Simulation summary

MACE-MPA-0 (machine-learned potential) run on beta1-PdZn, +2% uniaxial strain along [100] finished: energy relative to the unstrained cell = 1.030 meV/atom, uniaxial stress, positive in tension = 0.903 GPa